With r2SCAN meta-GGA, we obtain for the (100) surface of GdPd2Si (Pnma) (3.7 Å film) a density of states N(E) averaged over approximately E<sub>F</sub> ± 0.2 eV of 0.575 states/eV per atom, a spin polarization ratio near the Fermi energy of 21.10 % and a maximum local spin moment of 7.111 μB.

Calculations on monoclinic Ba<sub>3</sub>Pb<sub>5</sub>Si<sub>4</sub>O<sub>16</sub> (Pm, #6) with r2SCAN meta-GGA yield a mean atomic volume of 16.0 A^3/atom.

Calculations on the point defect Ga<sub>Ti</sub> (6-fold site) in hexagonal TiO (P-62m, #189) (1 out of 18) with GFN1-xTB (tight binding) yield a density of states N(E) averaged over approximately E<sub>F</sub> ± 0.4 eV of 1.259 states/eV per atom.

With HSE12s, we obtain for the point defect Pb<sub>Al</sub> in orthorhombic La<sub>5</sub>Pd<sub>2</sub>Al (Fmmm, #69) (1 out of 4) a density of states N(E) averaged over approximately E<sub>F</sub> ± 0.4 eV of 0.961 states/eV per atom.

Calculations on the rhombohedral RhTeS<sub>2</sub>(11-20) surface (R-3m, #166) (d<sub>slab</sub> = 3.5 Å) with r2SCAN+D3(BJ)-ATM+SOC (remark: doubtful: it includes the strain energy of another functional's geometry) yield a surface energy of 0.65 J/m2.

With PET-OMat-S (machine-learned potential), we obtain for a neutral As-on-In antisite (site 3 of 4) in In4Al3AsSb6 (P1) (28-atom cell, from the pure elements) an E<sub>f</sub> of 1.15 eV.

Calculations on orthorhombic TiMn<sub>2</sub>Ga<sub>3</sub> (Cmmm, #65) with r2SCAN meta-GGA (remark: doubtful) yield a mean atomic volume of 14.6 A^3/atom.

Calculations on the tetragonal Ta<sub>2</sub>VW<sub>3</sub>(110) surface (P4/mmm, #123) (d<sub>slab</sub> = 6.7 Å) with r2SCAN meta-GGA yield a surface energy of 3.14 J/m2.

Calculations on triclinic W<sub>3</sub>AlO<sub>8</sub> (P-1, #2) with r2SCAN meta-GGA yield a lattice constant a of 4.910 Å, a b of 5.571 Å and a unit-cell parameter c of 9.217 Å.

With DFT (PBEsol), we obtain for BeSiSb2 (I-42d) (remark: without LO-TO splitting) an ω<sub>max</sub>(Γ) of 509 1/cm.

Calculations on the (001) surface of HfTi5In6 (Immm) (6.3 Å film) with HSE12 yield a computed VBM–CBM gap of 0.00 eV.

Calculations on the point defect Bi<sub>Sn</sub> in tetragonal CdSn<sub>2</sub>Te<sub>3</sub> (I4/mmm, #139) (1 out of 10) with BEEF-vdW yield a density of states N(E) averaged over approximately E<sub>F</sub> ± 0.4 eV of 0.197 states/eV per atom.

With DFT (PBEsol), we obtain for the orthorhombic Zr<sub>6</sub>NO<sub>2</sub>(001) surface (Pnnm, #58) (d<sub>slab</sub> = 14.6 Å) a work function Φ of 3.02 eV.

With DFT (PBEsol), we obtain for the point defect Si<sub>C</sub> in monoclinic Y<sub>6</sub>C<sub>2</sub>PS<sub>3</sub> (C2/m, #12) (1 out of 6) a density of states N(E) averaged over approximately E<sub>F</sub> ± 0.4 eV of 0.174 states/eV per atom.

With HISS, we obtain for the hexagonal Ti<sub>4</sub>AuZnC<sub>2</sub>(11-20) surface (P-6m2, #187) (d<sub>slab</sub> = 4.5 Å) a density of states N(E) averaged over approximately E<sub>F</sub> ± 0.2 eV of 0.422 states/eV per atom.

With HSE06 hybrid DFT, we obtain for Zn3SeTe2 (Cc) a lattice constant a of 7.344 Å, a b of 12.72 Å, a unit-cell parameter c of 7.340 Å, a D<sub>calc</sub> of 5.446 g cm⁻³, an average nearest-neighbour interatomic distance of 2.539 Å and an angle between the a and c axes of the conventional cell of 109.4 deg.

With optB88-vdW, we obtain for the tetragonal Pd<sub>2</sub>CuIn(100) surface (I4/mmm, #139) (d<sub>slab</sub> = 8.1 Å) a work function Φ of 4.73 eV.

Calculations on rhombohedral ordered Hf<sub>0.5</sub>Ti<sub>1.5</sub>CN (R3m, #160) with TM yield a density of states N(E) averaged over approximately E<sub>F</sub> ± 0.2 eV of 0.326 states/eV per atom.

Calculations on a sheet of In2ZrI6 (R-3) (4 layers) with HISS yield an ionization potential (IP) of 6.15 eV.

Calculations on monoclinic Mg<sub>2</sub>AgInSe<sub>4</sub> (Cm, #8) with PET-OMAD-S (machine-learned potential) (remark: without LO-TO splitting) yield an ω<sub>max</sub>(Γ) of 303 1/cm.

Calculations on ZrTi4Co (P4/mmm) with DFT (PBEsol) yield a mean atomic volume of 16.1 A^3/atom.

With DFT-LDA, we obtain for the point defect Fe<sub>Cu</sub> in tetragonal TaNb<sub>4</sub>Cu<sub>4</sub>Si<sub>4</sub> (I4/m, #87) (1 out of 8) a density of states N(E) averaged over approximately E<sub>F</sub> ± 0.4 eV of 0.441 states/eV per atom, a spin polarization ratio near the Fermi energy of -14.75 %, a total spin moment per cell of 2.163 μB and a maximum local spin moment of 1.828 μB.

Calculations on the point defect Ca<sub>Pd</sub> in pyrite-type PdN<sub>2</sub> (Pa-3, #205) (1 out of 8) with LAK (remark: doubtful: it includes the strain energy of another functional's geometry) yield a substitution energy of -3.11 eV.

Calculations on the point defect Rh<sub>Si</sub> in zinc blende Si<sub>0.5</sub>Ge<sub>0.5</sub> (1 out of 16) with mBJ yield a total spin moment per cell of 1 μB and a maximum local spin moment of 0.309 μB.

Calculations on the point defect C<sub>i</sub><sup>×</sup> in cubic Nb<sub>3</sub>W<sub>5</sub> (Im-3m, #229) (supercell of 32 atoms, under tungsten-rich conditions) with DFT (PBEsol) yield an E<sub>f</sub> of 0.68 eV.

Calculations on the point defect S<sub>i</sub><sup>×</sup> in tetragonal Ba<sub>2</sub>S (P4/nmm, #129) (24-atom simulation cell) with rev-vdW-DF2 yield a density of states N(E) averaged over approximately E<sub>F</sub> ± 0.4 eV of 0.798 states/eV per atom.

Calculations on the orthorhombic SrN<sub>6</sub>(010) surface (Fddd, #70) (d<sub>slab</sub> = 8.6 Å) with r2SCAN meta-GGA yield an electron affinity (EA) of 1.82 eV.

Calculations on KHgC3N3S3 (P21/m) with HSE06 hybrid DFT yield a computed widest DOS gap near the Fermi level E<sub>F</sub> of 3.277 eV and a computed energy of the lowest unoccupied state relative to the highest occupied state of 3.277 eV.

Calculations on the point defect Ni<sub>Fe</sub> in tetragonal Ta<sub>4</sub>FeP (P4/mcc, #124) (1 out of 4) with HSE06 hybrid DFT yield a density of states N(E) averaged over approximately E<sub>F</sub> ± 0.4 eV of 0.492 states/eV per atom.

Calculations on an ultrathin sheet of monoclinic MoVS<sub>3</sub>Se (Pm, #6) (layer number N = 1) with r2SCAN+D3(BJ) (remark: doubtful) yield a work function Φ of 6.05 eV.

Calculations on the point defect Nb<sub>Ta</sub> in tetragonal HfTaN (P4/nmm, #129) (1 out of 8) with HSE06 hybrid DFT yield a density of states N(E) averaged over approximately E<sub>F</sub> ± 0.4 eV of 0.346 states/eV per atom.

With HSEsol, we obtain for orthorhombic Ni<sub>4</sub>Pd<sub>3</sub>Al (Fmmm, #69) a spin polarization ratio near the Fermi energy of -31.32 % and a maximum local spin moment of 0.816 μB.